r²SCAN run on Σ43 (335)[1-10] symmetric tilt grain boundary in fcc Ag (remark: a lower structure may exist; may depend on the cell's size) finished: smallest distance between two Ag atoms = 2.73 Å